At the DFT-LDA level, Nb3MoRu2 [P4/mmm] (remark: doubtful) shows a mean density of states in a window of roughly ±0.2 eV centred on EF of 0.798 states/eV per atom.